DFT results

Compound  Symmetry  Case  Theory  Remark  Result  measured
MoLa2LiO6  P2_1/c  neutral Mo vacancy (V_Mo), 40-atom cell  r2SCAN+D3(BJ)  -  theoretical energy separation between the highest filled and lowest empty states 0.429 eV  -
Ni3Pt4Mo2  C2/m  -  r²SCAN  -  electronic density of states near the Fermi level (within about 0.4 eV) 0.658 states/eV per atom  -
Ga3ZnY4 (010) surface  Imm2  10.7 Å film  r2SCAN+SOC  -  electronic density of states near the Fermi level (within about 0.2 eV) 0.942 states/eV per atom  -
B20 MnSi  -  -  GGA-PBEsol  -  electronic density of states near the Fermi level (within about 0.2 eV) 0.686 states/eV per atom; spin polarisation of the electronic states near the Fermi level -36.49 %; maximum local spin moment 0.963 μB  ordered moment 0.4 μB (cubic B20, for Mn, helimagnetic ordered state)
TaZrSi  P-62m  -  HSE  -  ΔE_f -0.74 eV per atom  -
CaSr5  Pmmn  Ti at the Ca position (Ti_Ca), 1 in 4  HSE  -  maximum local spin moment 1.917 μB  -
In2CuSb2 (001) surface  P2_1/c  8.4 Å film  r²SCAN  -  average nearest-neighbour interatomic distance 2.695 Å; z_max − z_min of the slab's atomic positions 7.841 Å; smallest interatomic separation 2.570 Å  -
Sr4HgSn2  R-3m  Bi substituting for Sn, 1 in 8  MS1  doubtful  net magnetic moment of the simulation cell (spin only) 1 μB  -
AgYSe2 (11-20) surface  P-3m1  4.0 Å film  r²SCAN  -  conduction band minimum below the vacuum level 3.79 eV  -
Pb5InCu4Ti6  Amm2  -  r²SCAN  -  theoretical bandgap energy 0.00 eV  -
NiYGe2 (100) surface  Cmcm  8.1 Å film  r²SCAN  -  theoretical bandgap energy 0.00 eV  -
Mg5Au4Ge  P4/mmm  (110) surface, 9.2 Å film  r²SCAN  -  γ_surf 0.87 J/m²  -
Co2PtCu2  C2/m  Ag substituting for Cu, 1 in 14  r²SCAN  doubtful: the cells may differ in a second way, such as a distortion that only some of them made, so their differences needn't come from the stated change  electronic density of states near the Fermi level (within about 0.4 eV) 0.649 states/eV per atom; spin polarisation of the electronic states near the Fermi level -51.51 %; net magnetic moment of the simulation cell (spin only) 27.67 μB; maximum local spin moment 2.050 μB  -
Hg2SiS4  I-42m  (100) surface, 8.7 Å film  DFT-LDA  -  conduction band minimum below the vacuum level 4.71 eV  -
ZrTiN  C2/m  (001) surface, 14.8 Å film  vdW-DF-C09  -  electronic density of states near the Fermi level (within about 0.2 eV) 0.944 states/eV per atom  -
ZnCaAs (001) surface  C2/m  12.7 Å film  HISS  -  theoretical bandgap energy 1.12 eV  -
Zn2SeTe  Cm  I at the Se position (I_Se) (site 2 of 2), 12.5% I  r²SCAN  -  unit-cell parameter a 13.90 Å; b-axis lattice constant 4.254 Å; c lattice constant 7.246 Å; mean dopant–neighbour distance over the 4 closest atoms 2.855 Å; atomic volume change ΔΩ/Ω_0 3.233 %  -
B-Ta2O5  C2/c  Au at the Ta position (Au_Ta), 1 in 12  r²SCAN  -  unit-cell parameter a 12.82 Å; b-axis lattice constant 4.853 Å; c lattice constant 5.512 Å; mean dopant–neighbour distance over the 6 closest atoms 1.993 Å; atomic volume change ΔΩ/Ω_0 -0.592 %  -
AlGa2InO6 (11-20) surface  R-3  5.2 Å film  HSE  -  ionization energy 8.13 eV  -
Y4SeS2  R-3m  -  GGA-PBEsol  -  electronic density of states near the Fermi level (within about 0.2 eV) 0.563 states/eV per atom; Voigt–Reuss–Hill shear modulus 37.90 GPa; aggregate Young's modulus Y (VRH) 97.90 GPa; C11 138.4 GPa; C12 32.90 GPa; C13 59.09 GPa  -
AlFeCrHf  F-43m  neutral B interstitial (B_i), 32-atom cell  HSE  doubtful  theoretical max. energy gap near E_F 0.425 eV; theoretical energy separation between the highest filled and lowest empty states 0.425 eV; net magnetic moment of the simulation cell (spin only) 21 μB; maximum local spin moment 3.629 μB  -
GaIn5Pt10  P2/m  -  HSE  -  ΔE_f -0.63 eV per atom  -
Y2GeMoO8  I-4  In at the Ge position (In_Ge), 1 in 4  r²SCAN  -  net magnetic moment of the simulation cell (spin only) 1 μB; maximum local spin moment 0.129 μB  -
Ga2Se2Te  I41md  Cl substituting for Se, 1 in 12  HSE  doubtful: it includes the strain energy of another functional's geometry  energy of substitution 1.17 eV  -